Experiment gives SeZn (F-43m) a band gap of 2.8 eV (bulk).
Task: estimate the hybrid DFT (HSE06) result for SeZn.
Answer: theoretical smallest direct gap 2.430 eV

Q: What does HSE06@PBE give for normal spinel Ga2MgO4?
A: The theoretical smallest direct gap is 5.004 eV.